Computed values

## unsupported 6-cation-layer HfO2 (010) slab cleaved from the monoclinic P21/c phase, with 1 H2O taken up on each face per 26 Å² cell
r2SCAN+rVV10 results
remark: not checked against measurements; sensitive to the arrangement of H
⟨d_bond⟩ in cation layer 1 from the higher-E_vac face: 2.109 angstrom
⟨d_bond⟩ in cation layer 2 from the higher-E_vac face: 2.122 angstrom
⟨d_bond⟩ in cation layer 3 from the higher-E_vac face: 2.126 angstrom
⟨d_bond⟩ in cation layer 4 from the higher-E_vac face: 2.126 angstrom
⟨d_bond⟩ in cation layer 5 from the higher-E_vac face: 2.123 angstrom
⟨d_bond⟩ in cation layer 6 from the higher-E_vac face: 2.116 angstrom

## unsupported (10-10) nanosheet of 5 cation layers taken from the wurtzite polymorph of GaN (P6_3mc), bare
r2SCAN+rVV10 results
remark: not checked against measurements
average bond length d_avg in cation layer 1 from the surface (mean of both sides of the slab): 1.902 angstrom
average bond length d_avg in cation layer 2 from the surface (mean of both sides of the slab): 1.949 angstrom
average bond length d_avg in cation layer 3 from the surface (mean of both sides of the slab): 1.948 angstrom

## isolated slab of 6 cation layers cleaved from bulk rutile TiO2 (P42/mnm) along the (101) plane, bare
r2SCAN+rVV10 results
remark: not checked against measurements
average bond length d_avg in cation layer 1 from the surface (mean of both sides of the slab): 1.877 angstrom
average bond length d_avg in cation layer 2 from the surface (mean of both sides of the slab): 1.942 angstrom
average bond length d_avg in cation layer 3 from the surface (mean of both sides of the slab): 1.950 angstrom

## a free-standing (111) film of 8 cation layers cut from polar orthorhombic (Pca21) ZrO2, polar axis c, with 4 H2O taken up on each face per 46 Å² cell
r2SCAN+rVV10 results
remark: not checked against measurements
mean bond length in cation plane 1 from the P+ surface: 2.133 angstrom
mean bond length in cation plane 2 from the P+ surface: 2.136 angstrom
mean bond length in cation plane 3 from the P+ surface: 2.137 angstrom
mean bond length in cation plane 4 from the P+ surface: 2.138 angstrom
mean bond length in cation plane 5 from the P+ surface: 2.138 angstrom
mean bond length in cation plane 6 from the P+ surface: 2.138 angstrom

## freestanding Hf0.5Zr0.5O2 membrane with (111) faces and 2 cation layers, derived from the centrosymmetric Pbcn polymorph, indexed on a 4.9 × 5.7 × 5.2 Å cell, Hf and Zr in alternate planes, bare
r2SCAN+rVV10 results
remark: not checked against measurements; the film left that phase as it relaxed, and what it became depends on the search
average bond length d_avg in cation layer 1 from the surface (mean of both sides of the slab): 2.099 angstrom

## a free-standing (100) film of 8 cation layers cut from rock salt (Fm-3m) MgO, at -2% biaxial strain, bare
r2SCAN+rVV10 results
remark: not checked against measurements
average bond length d_avg in cation layer 1 from the surface (mean of both sides of the slab): 2.061 angstrom
average bond length d_avg in cation layer 2 from the surface (mean of both sides of the slab): 2.074 angstrom
average bond length d_avg in cation layer 3 from the surface (mean of both sides of the slab): 2.071 angstrom
average bond length d_avg in cation layer 4 from the surface (mean of both sides of the slab): 2.071 angstrom